DFT results

According to PBEsol, intermetallic NiPtCu8 (space group P4/m) (-0.8% isotropic strain within the (001) plane) (remark: doubtful) has a DOS near EF (about ±0.2 eV) of 0.449 states/eV per atom.
At the r²SCAN+D3(BJ)+SOC level, intermetallic BaZnGa (space group Imm2) shows a DOS near EF (about ±0.2 eV) of 0.523 states/eV per atom.
According to rSCAN, intermetallic CaLiIn5 (space group P4/mmm) (in the CaZnIn5 lattice) has a DOS near EF (about ±0.2 eV) of 0.450 states/eV per atom.
At the r2SCAN level, Ru2W3CN4 (space group P3m1) (on the lattice of Ti2W3CN4) shows a DOS near EF (about ±0.2 eV) of 0.440 states/eV per atom.
According to r2SCAN, Lu2AsBi (space group R-3m) (+2.4% biaxial strain in (0001), no Poisson relaxation) has a DOS near EF (about ±0.2 eV) of 0.124 states/eV per atom, a strain energy Es of 14.85 meV/atom and a mean in-plane normal stress in the tension-positive convention of 3.627 GPa.
At the HSE06 level, the titanium gallium carbide Ti2GaC (space group R3m) shows a DOS near EF (about ±0.2 eV) of 0.211 states/eV per atom, an avg. Fermi velocity vF of 6.142 10⁵ m/s, a Hill-averaged shear modulus GH of 122.0 GPa, an E_VRH of 289.6 GPa, a second-order elastic constant C11 of 345.2 GPa and a second-order elastic constant C12 of 73.88 GPa.
According to rev-vdW-DF2, VW3CN (space group Imm2) (+3% isotropic strain within the (010) plane) has a DOS near EF (about ±0.2 eV) of 0.438 states/eV per atom.
According to LDA, PdBaSiGe2 (space group I4mm) (+1% isotropic strain within the (100) plane) has a DOS near EF (about ±0.2 eV) of 0.368 states/eV per atom, a strain energy Es of 1.765 meV/atom and a mean in-plane normal stress in the tension-positive convention of 1.418 GPa.
At the HLE17 level, CuPtPTe2 (space group Cmc21) shows a DOS near EF (about ±0.2 eV) of 0.247 states/eV per atom.
According to r2SCAN, intermetallic AuNiSn (space group P4/nmm) has a DOS near EF (about ±0.2 eV) of 0.582 states/eV per atom, a ħω_p (directional average) of 6.005 eV, a basal-plane Drude plasma energy ħω_p of 5.906 eV, a free-carrier plasma energy in the c direction of 6.199 eV, a product of resistivity and electron mean free path, averaged over directions of 9.425 10⁻¹⁶ Ω m² and an in-plane ρλ product of 9.358 10⁻¹⁶ Ω m².
According to PBEsol, β-molybdenum monoboride (space group Cmcm) (-0.5% isotropic strain within the (010) plane) has a DOS near EF (about ±0.2 eV) of 0.446 states/eV per atom, an avg. Fermi velocity vF of 5.962 10⁵ m/s, a strain energy Es of 0.944 meV/atom and a mean in-plane normal stress in the tension-positive convention of -3.001 GPa.
According to PBEsol, the silver copper iodide AgCu2I4 (space group P-42m) (-1.2% isotropic strain within the (001) plane) (remark: doubtful: the average over energy may be far from the value at the Fermi level itself, and can even change the other way) has a DOS near EF (about ±0.2 eV) of 0.698 states/eV per atom.
At the optB88-vdW level, the lithium zirconium selenide LiZrSe2 (space group P-3m1) shows a DOS near EF (about ±0.2 eV) of 0.423 states/eV per atom and an avg. Fermi velocity vF of 4.981 10⁵ m/s.
At the r²SCAN+rVV10 level, intermetallic AgCuAl4 (space group R-3m) shows a DOS near EF (about ±0.2 eV) of 0.270 states/eV per atom.
At the PBEsol level, PdSi2 (space group Fm-3m) (on the lattice of PdAl2) shows a DOS near EF (about ±0.2 eV) of 0.333 states/eV per atom and an avg. Fermi velocity vF of 8.016 10⁵ m/s.
At the PBEsol level, the hafnium titanium nitride HfTi2N (space group Cmmm) shows a DOS near EF (about ±0.2 eV) of 0.413 states/eV per atom, an avg. Fermi velocity vF of 3.716 10⁵ m/s, a Hill-averaged shear modulus GH of 97.53 GPa, an E_VRH of 242.3 GPa, a ħω_p (directional average) of 3.562 eV and a product of resistivity and electron mean free path, averaged over directions of 17.88 10⁻¹⁶ Ω m².